crystal & case & theory & remark & result \\
\hline
BPSG with an atomic ratio B:P:Si = 3:2:14 (modeled as Si28B6P4O75) & reaction B-O + HF → B-F + H-O of one molecule with one B-O bond, at one 1.36 Å bond picked for a low transition state, with the attacked B bonded to 3 O, and the leaving O to 1 B and 1 Si at an angle of 139° to the bond, before the molecule comes & r²SCAN+rVV10 & the glass is a bond-switching model & Bader charge on the attacked B atom 2.43 e; net Bader charge on the departing O -1.63 e \\
amorphous SiBCN network in which 8% of the atoms are hydrogen (simulation cell Si28B24N54C8H10) & reaction B-C + NH3 → B-NH2 + H-C of one molecule with one B-C bond, at one 1.62 Å bond picked as typical, with the attacked B bonded to 2 N and 1 C, and the leaving C to 3 B and 1 Si at angles of 104°, 113° and 133° to the bond, at the transition state & r²SCAN+rVV10 & the glass is a bond-switching model & Bader charge on the attacked B atom 2.28 e; net Bader charge on the departing C -2.52 e; net Bader charge on the reacting molecule's N -1.51 e; net atomic charge of the transferred H from Bader analysis 0.41 e \\
amorphous sp²-bonded BN & reaction B-N + H2 → B-H + H-N of one molecule with one B-N bond, at one 1.48 Å bond picked for a low transition state, with the attacked B bonded to 3 N, and the leaving N to 3 B at angles of 102° and 143° to the bond, before the molecule comes & r²SCAN+rVV10 & the glass is a bond-switching model & Bader charge on the attacked B atom 2.28 e; net Bader charge on the departing N -2.26 e \\
BSG dielectric containing four boron atoms per 15 silicon atoms (represented by Si30B8O72) & reaction B-O + HF → B-F + H-O of one molecule with one B-O bond, at one 1.38 Å bond picked for a low product, with the attacked B bonded to 3 O, and the leaving O to 2 B at an angle of 130° to the bond, before the molecule comes & r²SCAN+rVV10 & the glass is a bond-switching model & Bader charge on the attacked B atom 2.43 e; net Bader charge on the departing O -1.63 e \\